Crystal & Space group & System & Functional & Remark & Result \\
\hline
BrF3 & Cmc21 & - & r2SCAN+D3(BJ) & - & lowest optical phonon at the zone centre (negative if imaginary) 69.34 cm⁻¹ \\
Mg2SeTe & P3m1 & 3 GPa & DFT-PBEsol & - & volume 27.7 Å³/atom \\
Lu3YO6 (lutetium yttrium oxide) & P3m1 & lattice fixed to that of La3YO6 & DD-r2SCANH & - & calculated band gap 5.50 eV \\
Ag2CdO4 (silver cadmium oxide) & I41/a & - & N12 & - & formation energy -0.26 eV/atom \\
Cd2Zn4S5Se & R3m & - & DFT (LDA) & - & mean electron effective mass 0.12 m_e \\
Ga2B2AsPSb2 & C2 & - & MS-PBEl & - & volume 19.8 Å³/atom \\
HfTaAl4 intermetallic & F-43m & - & DFT-PBEsol & - & bulk modulus 140 GPa \\
NbAl7 intermetallic & P2/m & - & DFT-PBEsol & doubtful & density of states within about 0.2 eV of the Fermi level 0.502 states/eV per atom \\
BaSr3Zn2 intermetallic & P4mm & -1% strain applied along the [001] axis & r2SCAN+SOC & - & density of states within about 0.2 eV of the Fermi level 0.831 states/eV per atom; energy relative to the unstrained cell 0.361 meV/atom; uniaxial stress, positive in tension -0.314 GPa \\
CuCd2As2O8 & P-1 & - & DFT (r2SCAN) & - & volume 13.6 Å³/atom \\
Mg2Be2SSe3 & P3m1 & - & hybrid DFT (HSE06) & - & calculated band gap 3.97 eV \\
Pb3HgSTe3 & R3m & - & DFT-PBEsol & - & formation energy -0.31 eV/atom \\